According to r2SCAN, tetragonal NaCuSn4Te5 [No. 82] has a volume of 30.5 Å³ per atom.